Q: What does r²SCAN+rVV10 give for the reaction MoOF4 → MoOF3* + F* (opening one of the surface's Si-N bonds) on a-Si3N4 surface bearing 4.3 NH2 groups and 4.3 NH groups per nm² (1.16 nm² cell) (remark: its edge-sharing tetrahedra may be unusually reactive; one patch of a glass that a learned potential made; the slab has a lower form)?
A: The length of the new Mo-N bond in the product is 1.90 Å and the length of the new F-Si bond in the product is 1.63 Å.